1. bare (111)-oriented iridium surface, Si atom (bonded to 2 H and 2 N) of intact adsorbed SiH2(NEt2)2, adsorbed at a surface density of 0.63 × 10¹⁴ per cm²: r2SCAN ΔSCF on r2SCAN+rVV10 geometries (remark: not checked against measurements; at best metastable, as a reacted form is lower) initial-state part of the Si 2p3/2 shift (relative to Si bonded to 2 H and 2 N in gaseous SiH2(NEt2)2, after adding the adsorbate-free surface's work function) 1.93 eV
2. bixbyite In2O3 [Ia-3, #206], Mg(In)–Zr(In), 0 charge state, at the In site coordinated by 6 O (2.18 Å) and the one coordinated by 6 O (2.13–2.23 Å): r²SCAN Bader charge of O (mean over 2 atoms 1.4 Å from the defect's centre) -1.35 e, Bader charge of O (one atom 2.5 Å from the defect's centre) -1.33 e, Bader charge of O (mean over 2 atoms 2.8 Å from the defect's centre) -1.33 e, Bader charge of O (one atom 2.9 Å from the defect's centre) -1.32 e, Bader charge of In (one atom 2.9 Å from the defect's centre) 1.93 e, Bader charge of O (one atom 3.1 Å from the defect's centre) -1.32 e
3. ordered Hf0.5Zr0.5O2 [Pc, #7], La(Hf)–La(Zr), polar orthorhombic phase, Hf and Zr in alternate (001) planes, charge 0, atom: O with 1 O at 1.50 Å, 2 Hf at 2.21 to 2.27 Å and 1 Zr at 2.40 Å, 4.5 Å from the defect: r2SCAN ΔSCF (remark: such values missed their lab check) initial-state part of the O 1s shift (relative to the same site in the perfect crystal) 3.13 eV
4. amorphous In-Ga oxide (In:Ga = 2:1), In atom (bonded to 5 O; 3.84 Å from the defect) at an O vacancy holding one H (charge -1; as H on metal; the missing O was bonded to 2 In and 1 Ga; nearest metals In at 1.6 Å, Ga at 1.8 Å, In at 2.2 Å, In at 3.5 Å and In at 3.5 Å): r²SCAN (remark: not checked against measurements; a learned potential made the glass; it may ionize in a larger cell; metals trap two of the electrons, and in HSE06 such forms are almost never as stable as charge +1; without the cell's charged background, about 0.2 eV higher per unit of positive charge; with the core hole its sign may differ) initial-state In 1s binding-energy shift (relative to its element's mean in the defect-free film) 0.00 eV, initial-state In 1s binding-energy shift (relative to the same atom without the defect) -0.08 eV